Calculated properties

Compound & Case & Functional & Remark & Result \\
\hline
reaction Ir(EtCp)(cod)* → Ir(EtCp)* + cod* on Ir(111) precovered with 5.0 O per nm² & 1.61 nm² cell, cod: 1,5-cyclooctadiene & rev-vdW-DF2 & this method missed its lab check on clean surfaces' barriers; the barrier may be too high, as the path starts above the reactants' lowest state; DFT didn't follow the whole path; the clean surface's value is doubtful & difference in gas-referenced transition-state energy between the covered and clean surfaces (covered − clean) -0.03 eV \\
stepped W(110) with a close-packed step and a single W adatom & - & RPBE & the same calculation in r2SCAN+rVV10 missed its lab check on metal adatoms & atomic adsorption energy at the ascending step edge, relative to the free atom (negative if bound) -6.944 eV \\